Simulation summary

We ran WC on Sn2HgC3N6 (C2/m) (remark: doubtful: it includes the strain energy of another functional's geometry) and found that its ΔHf is 0.3 eV atom⁻¹.
When Hg2C (Fm-3m, #225) is calculated with LAK, the atomic volume is 20 Å3/atom.